Computed values

According to HSE06 on r2SCAN+rVV10 geometries, indium and gadolinium co-doped zinc blende AlN, 12.5 at.% In and 12.5 at.% Gd on the cation sublattice (unstressed, disorder represented by a single Al36In6Gd6N48 quasirandom cell) (remark: this method missed its lab check; 4f levels left out) has a calculated band gap (counting any defect levels) of 3.67 eV.
According to HSE06 on r2SCAN+rVV10 geometries, perovskite SrZrO3 with 1 substitutional Zn_Zr and 1 V_O in 8 formula units (lowest-energy configuration found, zero stress, space group P1) (remark: not checked against measurements) has a calculated band gap of 3.84 eV.
According to HSE06 on r2SCAN+rVV10 geometries, layered hexagonal AlN alloyed with B and Gd (12.5% and 12.5% of the cation sublattice, respectively), flat layers imposed (unstressed, disorder represented by a single Al36B6Gd6N48 quasirandom cell) (remark: this method missed its lab check; 4f levels left out) has a calculated band gap (counting any defect levels) of 3.24 eV.
At the HSE06 on r2SCAN+rVV10 geometries level, Sr- and Ta-codoped o-HfO2 (Pca2₁), Sr at 6.25% and Ta at 12.5% of the cation sublattice (zero stress, single Hf26Ta4Sr2O64 SQS cell, homogeneous polarization switching with polar and spacer layers interchanged) shows a calculated band gap (at the transition state) of 5.43 eV.
At the r2SCAN+rVV10 level, a bilayer of ZrSSe (S-Zr-Se from the bottom) on SnSe2 in AbC AcB stacking (site order bottom to top, uppercase = anion, coherently strained layers) (remark: not checked against measurements) shows a calculated band gap of 1.00 eV.
According to HSE06 on r2SCAN+rVV10 geometries, wurtzite GaN with Ca on 8.33% of the cation sites and Zr on 8.33% of the cation sites ((0001) film at +2% biaxial strain, one quasi-random Ga40Ca4Zr4N48 cell, lowest unconstrained path found for polarization reversal in 48 formula units) has a calculated band gap (at the transition state) of 2.66 eV.
At the HSE06 on r2SCAN+rVV10 geometries level, Be and Sn co-doped wurtzite AlN (12.5% and 12.5% of cation sites, respectively) (unstressed, disorder represented by a single Al36Be6Sn6N48 quasirandom cell) (remark: this method missed its lab check) shows a calculated band gap (counting any defect levels) of 3.39 eV.
At the HSE06 on r2SCAN+rVV10 geometries level, HfO2 in the monoclinic P21/c structure with 3.12% O-site vacancies, uncompensated (in-plane lattice fixed to that of the (001)-oriented polar phase under +2% biaxial strain, own lowest-energy orientation, Hf32O62 supercell) (remark: not checked against measurements) shows a calculated band gap (counting any defect levels) of 1.99 eV.
According to HSE06 on r2SCAN+rVV10 geometries, charge-compensated Gd/Si co-doped polar orthorhombic HfO2 (Pca2_1) with Gd on 12.5% and Si on 6.25% of cation sites and vacancies on 3.12% of O sites (unstressed, disorder represented by a single Hf26Gd4Si2O62 quasirandom cell) (remark: not checked against measurements; the polar phase is strongly distorted; 4f levels left out) has a calculated band gap (counting any defect levels) of 5.57 eV.
According to HSE06 on r2SCAN+rVV10 geometries, rock salt Zn0.67Mg0.33O with uncompensated vacancies on 4.17% of the O sites (unstressed, disorder represented by a single Zn32Mg16O46 quasirandom cell) (remark: this method missed its lab check) has a calculated band gap (counting any defect levels) of 1.89 eV.
At the DFT-HSE06 level, tetragonal (P42/nmc) ZrO2 with Sc on 12.5% of the cation sites and Mo on 6.25% of the cation sites (stress-free, one quasi-random Zr26Sc4Mo2O64 cell) (remark: not checked against measurements) shows a calculated band gap (counting any defect levels) of 3.86 eV.
At the DFT (LDA) level, vacancy-compensated Be-doped HfO2 in the antipolar Pbca structure, 3.12% Be on cation sites, 1.56% V_O on O sites (on a (111) polar-phase template at +2% epitaxial strain, in its own energetically favored orientation, one Hf31BeO63 quasirandom configuration) (remark: not checked against measurements) shows a calculated band gap (counting any defect levels) of 3.86 eV.
According to DFT-PBEsol, antipolar Pbca-Hf0.5Zr0.5O2 with 12.5% of the host cations replaced by titanium (on a (111) polar-phase template at -2% epitaxial strain, in its own energetically favored orientation, one Hf14Zr14Ti4O64 quasirandom configuration) (remark: not checked against measurements) has a calculated band gap (counting any defect levels) of 3.03 eV.
According to HSE06 on r2SCAN+rVV10 geometries, rock salt GaN with Li on 4.17% of the cation sites and Nb on 4.17% of the cation sites (stress-free, one quasi-random Ga44Li2Nb2N48 cell) (remark: this method missed its lab check) has a calculated band gap (counting any defect levels) of 2.10 eV.
According to HSE06 on r2SCAN+rVV10 geometries, Ga and Y co-doped wurtzite AlN (8.33% and 8.33% of cation sites, respectively) (0 GPa, one Al40Ga4Y4N48 quasirandom supercell, lowest of the unconstrained ferroelectric switching paths found, 48 formula units) has a calculated band gap (at the transition state) of 4.39 eV.
At the HSE06 on r2SCAN+rVV10 geometries level, wurtzite AlN with Ca on 16.7% of the cation sites and Zr on 16.7% of the cation sites ((0001) film at -1% biaxial strain, one quasi-random Al32Ca8Zr8N48 cell, lowest unconstrained path found for polarization reversal in 48 formula units) shows a calculated band gap (at the transition state) of 3.05 eV.